Simulation summary

r2SCAN+D3(BJ) gives trigonal HfZr2Se6 [#163] an effective mass of electrons of 0.51 mₑ.

PBEsol+D3(BJ) predicts that rocksalt zinc(II) oxide (uniaxial strain ε = -1.5% along [111]) has an effective mass of electrons of 0.20 mₑ. Experimentally, unstrained ZnO (P63mc) has an electron mass of 0.27 m_e (mean value).

r2SCAN+D4 predicts that C4H4I2 [P-1] has an effective mass of electrons of 1.79 mₑ.

PBEsol gives BaLuAuS2Te [Cmcm] an effective mass of electrons of 0.57 mₑ.